{"formula": "GaIn2SbAs2", "sg": "P3m1", "case": "uniaxial strain ∥ [0001]: -0.8%", "xc": "PBEsol", "density of states within about 0.2 eV of the Fermi level [states/eV per atom]": 0.077, "energy relative to the unstrained cell [meV/atom]": 0.493, "uniaxial stress, positive in tension [GPa]": -0.695}